Simulation summary

| Crystal | Symmetry | System | Functional | Ionization energy [eV] | lab value |
|---|---|---|---|---|---|
| monoclinic ZrSn<sub>3</sub>S<sub>8</sub> | C2/m | 2D form, 1 ML | r2SCAN+D3(BJ) | 6.9 | - |
| tetragonal tin(IV) fluoride | I4/mmm | 2D form, 1 ML | r2SCAN+D3(BJ) | 11.2 | - |
| AlBAs2 | R3m | (11-20) surface, 9.3 Å film | r2SCAN | 5.2 | - |
| (110) B2 cesium iodide surface | - | 16.5 Å thin film | HSE06@PBE | 5.6 | CsI (Pm-3m): ionisation energy = 6.45 eV (photoelectric threshold) |
| Hg2SSe | Cm | (010) surface, 10.6 Å film | HSE06 | 6.0 | - |
| wurtzite GaN | P63mc | (10-10) surface, 8.3 Å film | PBE | 5.7 | GaN (P63mc): ionisation energy = 7.5 eV (p-type; sum of electron affinity and band gap) |
| (11-20) rhombohedral GaAlSb<sub>2</sub> surface | R3m | 4.4 Å thin film | revPBE | 4.7 | - |
| trigonal HfSeS | P3m1 | 2D form, layer count 3 | LDA | 5.9 | - |
| cadmium sulphide | - | thin (11-20)-oriented layer, thickness of about 8 Å, with substitution of the outermost S by Te | HSE03 | 6.1 | - |
| (010) monoclinic MgCd<sub>2</sub>ZnTe<sub>4</sub> surface | Cm | 4.6 Å thin film | PBE | 5.5 | - |
| (11-20) trigonal HfTiSi<sub>2</sub>C<sub>4</sub> surface | P3m1 | 6.5 Å thin film | PBE | 3.9 | - |
| (11-20) rhombohedral GaAlNAs surface | R3m | 5.3 Å thin film | PBE | 4.7 | - |
| (100) rutile germania surface | P4<sub>2</sub>/mnm | 9.0 Å thin film | PBE+D3(BJ) | 8.1 | - |
| BiSbTe<sub>3</sub> | - | 2D form | PBE | 5.2 | - |
| (11-20) rhombohedral Al<sub>2</sub>PAs surface | R3m | 7.9 Å thin film | PBE+D3(BJ) | 5.6 | - |
| (110) zinc-blende SnGe surface | - | 6.6 Å slab, dangling bonds saturated with H | RPBE | 4.6 | - |